tetragonal Hf$_2$ZrRh (#123) | LDA | density of states within about 0.2 eV of the Fermi energy: 0.951 states/eV per atom | avg. Fermi velocity v$_F$: 3.476 10⁵ m/s
orthorhombic V$_5$Ru (#65), +0.75% biaxial strain in the (100) plane | r2SCAN | density of states within about 0.2 eV of the Fermi energy: 0.990 states/eV per atom | strain energy: 1.231 meV/atom | average in-plane normal stress (+ tensile, − compressive): 1.777 GPa
NbMo2Se2Te4 (P3m1), -4.5% biaxial strain in the (0001) plane | LDA | density of states within about 0.2 eV of the Fermi energy: 0.391 states/eV per atom
TaCr2 (Fd-3m), +1.5% biaxial strain in the (111) plane | HSE06 | density of states within about 0.2 eV of the Fermi energy: 0.535 states/eV per atom | strain energy: 7.322 meV/atom | average in-plane normal stress (+ tensile, − compressive): 5.757 GPa